crystal & functional & remark & distance to the closest C atom at the transition state for the easiest surface hop [angstrom] & h$_{TS}$ of the easiest hop (zero at the clean surface's outermost atom) [angstrom] & net Bader charge at the saddle point of the lowest-energy hopping path [e] & magnitude of the Hirshfeld atomic spin population N↑ − N↓ of the adatom at the easiest hop's saddle point [Bohr magnetons] \\
\hline
W adatom on graphene, biaxial tensile strain ε = 3%, single-adatom limit & r2SCAN+rVV10 & functionals disagree on its spin & 2.29 & 2.31 & 0.40 & 4.98 \\